Compound	Symmetry	System	Method	Remark	Result	expt.
Cu3AlO6	P2/m	-	r2SCAN	-	E_f -1.23 eV per atom	-
BiMoO4	Pnna, #52	-	r2SCAN+rVV10	the magnetic order is undecided	maximum local moment m_max 0.47 Bohr magnetons; magnetization 0.13 T; absolute spin polarisation at the Fermi level 75 %; min(E_non-FM) − EFM 2 meV per magnetic atom	-
chalcopyrite As2GeMg	-	-	r2SCAN	-	bulk modulus K 60 GPa	-
H4K2Mn	Pnma, #62	-	r2SCAN	-	average volume per atom 17.6 A^3/atom	-
BaTe6W2Zn	P2, #3	-	r2SCAN	-	net magnetic moment μ 0.00 Bohr magnetons per atom	-
Cs6Ge6MgSi2	Fmm2, #42	-	HSE06	-	E_f -0.19 eV per atom	-
GaMn6Nb6Si4Zn	Pmm2, #25	-	r2SCAN	-	E_f -0.45 eV per atom	-
MoPdAg2	P4/nmm	-	r2SCAN	-	net magnetic moment μ 0.00 Bohr magnetons per atom	-
As2Mn2Sr	I4/mmm, #139	(001) slab	r2SCAN	-	ionization energy 1.81 eV	-
Nd2O10Tb4	P21/c, #14	-	r2SCAN+rVV10	-	average volume per atom 14.9 A^3/atom	-
AgCs2NbSe4	Fddd, #70	-	HSEsol	-	net magnetic moment μ 0.00 Bohr magnetons per atom	-
CoMnAlO4	Imma	-	r2SCAN+U	-	theoretical density 4.79 g/cm³; energy relative to competing phases 24 meV atom⁻¹	-
Y2MoO5	P42/m	-	r2SCAN	-	net magnetic moment μ 0.00 Bohr magnetons per atom	-
B5Mg2	C2/m, #12	-	r2SCAN	-	theoretical density 2.41 g/cm³; E_coh 4.93 eV per atom; density of states at the Fermi level 0.248 per eV per atom	-
FeGeScSe5	P-1, #2	-	r2SCAN+rVV10	-	E_f -0.75 eV per atom	-
Ag2F4Sr	R-3m, #166	-	HSE06	-	calculated minimum vertical gap between the valence and conduction bands 3.21 eV; calculated band gap including spin-orbit coupling 2.90 eV	-
Ni3Mo8N12	R-3	-	r2SCAN	-	calculated energy band gap 0.00 eV	-
FeO6Si2Sr	Pbcn, #60	-	r2SCAN+U	-	maximum local moment m_max 3.51 Bohr magnetons; magnetization 0.00 T; min(E_non-FM) − EFM -2 meV per magnetic atom	-
MnGeO4	I41md	-	r2SCAN+U	-	modulus of rigidity (G) 141 GPa; tensile modulus 356 GPa	-
CrCu4Se5	P-3m1, #164	-	r2SCAN+rVV10	the magnetic order is undecided	maximum local moment m_max 2.97 Bohr magnetons; magnetization 0.18 T; absolute spin polarisation at the Fermi level 11 %; min(E_non-FM) − EFM 0.0 meV per magnetic atom	-
MgSe	Fm-3m	-	r2SCAN	-	calculated energy band gap 2.94 eV	MgSe (zinc blende, F-43m): band gap 4.05 eV (300 K)
Co2MoPt	I-4m2, #119	-	r2SCAN	-	bulk modulus K 234 GPa	-
B20Ga3Ti13	Pmmm, #47	-	r2SCAN	-	theoretical density 5.03 g/cm³; energy relative to competing phases 50 meV atom⁻¹; E_coh 6.33 eV per atom; density of states at the Fermi level 0.25 per eV per atom	-
CuO6Sc3	Imma, #74	-	r2SCAN	-	net magnetic moment μ 0.00 Bohr magnetons per atom	-